Co4IrAl5 in P4/mmm was studied in optB88-vdW (remark: doubtful), where its net magnetic moment μ equals 0.00 Bohr magnetons per atom.
Within HSE06, InMgTiCl6 in P312 (at the lattice parameters of InCdTiCl6) is found to have a net magnetic moment μ of 0.11 Bohr magnetons per atom.